{"formula": "Zr-Ir-Ni compound Zr2Ir3Ni3", "sg": "Pmmm", "case": "Fe_Ir (site 3 of 3), x_Fe = 16.7%", "xc": "DFT-LDA", "DOS within ~0.4 eV of EF [states/eV per atom]": 0.880, "near-EF spin polarization [%]": -18.35, "net μ_spin per cell [Bohr magnetons]": 3.204, "largest local spin magnetic moment μ_spin [Bohr magnetons]": 2.147}
{"formula": "W-Ru-Ga compound WRu2Ga", "sg": "P4/mmm", "xc": "r2SCAN+SOC", "formation enthalpy [eV per atom]": -0.20}
{"formula": "chalcopyrite-type CuPN2", "case": "substitutional vanadium on the phosphorus site, 1 out of 10", "xc": "HSE", "a [Å]": 4.485, "lattice parameter c [Å]": 7.762, "average of the 4 shortest interatomic distances from the doping site [Å]": 1.803, "change in cell volume per atom [%]": 1.589}
{"formula": "Pb4AsI5", "sg": "C2/m", "xc": "HSE", "calculated energy band gap [eV]": 1.26}